Compound  Symmetry  Case  Functional  Calculated band gap [eV]
orthorhombic SnBaS3 (001)  Pnma  7.3 Å thick film  DFT-HSE06  2.04
cubic IrSbTe (001)  P213  12.8 Å thick film  DFT-HSE06  0.81
tetragonal NiPt2CoFe4 (110)  P4mm  9.4 Å thick film  DFT-HSE06  0.00
Al2SiS  I-42d  -  DFT-r2SCAN  1.42
orthorhombic AuCs2P  Cmcm  -  DFT-HSE06  1.40
tetragonal AgPd4Ca5 (110)  P4/mmm  7.4 Å thick film  DFT-HSE06  0.00
orthorhombic strontium dioxide (100)  Immm  10.5 Å thick film  DFT-HSE06  3.31
Co3Ag2Al  C2/m  (100) surface, 8.1 Å film  PBEsol+DMFT  0.00